Calculated properties

DFT (PBEsol) gives a neutral V(Pd) center in K2PdH4 [I4/mmm, no. 139] (supercell of 35 atoms) an average outward displacement of the defect's nearest neighbors of 0.720 Å and a largest host-atom relaxation distance of 1.611 Å.